DFT results

- PtP2 (Pa-3, cubic), using the PtAs2 cell parameters: PBEsol Voigt–Reuss–Hill shear modulus 89.90 GPa, E_VRH 199.0 GPa, C11 238.1 GPa, C12 7.51 GPa, C44 76.07 GPa
- Bi3Te2Se (P-3m1): PBE+D3(BJ) Voigt–Reuss–Hill shear modulus 23.55 GPa, E_VRH 59.17 GPa, C11 78.99 GPa, C12 22.29 GPa, C13 29.23 GPa, C33 50.16 GPa
- TlSe-type KInS2 (I4/mcm): MACE-MPA-0 (machine-learned potential) Voigt–Reuss–Hill shear modulus 13.82 GPa, E_VRH 34.68 GPa, C11 40.50 GPa, C12 15.21 GPa, C13 4.22 GPa, C33 90.58 GPa
- BaCaBi (I4/mmm, tetragonal): SevenNet-0 (machine-learned potential) Voigt–Reuss–Hill shear modulus 7.97 GPa, E_VRH 20.83 GPa, C11 22.10 GPa, C12 9.99 GPa, C13 14.71 GPa, C33 55.24 GPa
- Ga3As2Sb (I-4m2, tetragonal): PBEsol (remark: doubtful) Voigt–Reuss–Hill shear modulus 35.13 GPa, E_VRH 87.94 GPa, C11 111.9 GPa, C12 25.51 GPa, C13 41.07 GPa, C33 92.22 GPa
- Al2O3 (R-3, rhombohedral): rigid-ion Morse (force field) Voigt–Reuss–Hill shear modulus 118.9 GPa, E_VRH 305.6 GPa, structural energy difference relative to the C2/m form 78.46 meV atom⁻¹, ν_H 0.285, polycrystalline longitudinal elastic wave velocity v_l 10.04 km s⁻¹, transverse wave speed c_T in a polycrystalline solid 5.503 km s⁻¹ [experiment: Al2O3 (R-3c): longitudinal speed of sound = 10.8 km/s (ceramic, 298 K, density 3.90 g/cm3); Al2O3 (corundum, R-3c): Young's modulus = 400 GPa; Al2O3 (phase not stated): shear modulus = 162 GPa (ceramic, high purity), Poisson's ratio = 0.26 (298 K, approximate value); Al2O3 (α-Al2O3, R-3c): transverse speed of sound = 6.402 km/s (298 K, adiabatic, Hill average of single-crystal constants, resonance)]
- Mn2HfSnO6 (R3, rhombohedral): MACE-MPA-0 (machine-learned potential) Voigt–Reuss–Hill shear modulus 67.59 GPa, E_VRH 179.3 GPa, C11 287.6 GPa, C12 145.5 GPa, C13 123.5 GPa, C33 215.2 GPa
- Hf2MoNbN4 (P-6m2, hexagonal): PET-MAD-S 1.6 (machine-learned potential) Voigt–Reuss–Hill shear modulus 165.9 GPa, E_VRH 405.7 GPa, C11 472.5 GPa, C12 162.6 GPa, C13 97.32 GPa, C33 532.7 GPa